Simulation summary

| Formula | Symmetry | Functional | Remark | Effective mass of electrons [m_0] |
|---|---|---|---|---|
| ordered Ba0.8Sr0.2O | I4/m | LDA | doubtful | 0.51 |
| Ca1 H6 Ir1 K1 | F-43m | N12 | - | 0.61 |
| As1 Mg2 O6 Sb1 | R-3 | HSE06 | - | 0.42 |
| As1 Be1 Rb1 | P-6m2 | PBEsol | - | 0.24 |